Calculated properties

Within r²SCAN, the (11-20) surface of Ba-Pd-Ni-Ga compound BaPdNiGa [R3m] (4.3 Å thick film) is found to have a work function Φ of 3.36 eV.
Within HSE, the (1 0 0) surface of titanium tantalum antimonide (TiTaSb) [I4/mmm] (6.0 Å thick film) is found to have a DOS within ~0.2 eV of EF of 0.642 states/eV per atom.